Computed values

HSE06 on r²SCAN geometries gives a Ga atom (bonded to 4 O; 3.15 Å from the defect) at an O vacancy holding one H (charge -1; as H on metal; the missing O was bonded to 1 In and 2 Zn; nearest metals Zn at 1.9 Å, In at 2.4 Å, Zn at 2.8 Å, Ga at 3.2 Å and Ga at 3.4 Å) in amorphous InGaZnO4 of low density (5.24 g/cm³) (remark: such values missed their lab check; a learned potential made the glass; metals trap two of the electrons, and in HSE06 such forms are almost never as stable as charge +1; the sign means little, as η is near 1) a NQCC C_Q for Ga-71 of -13.3 MHz.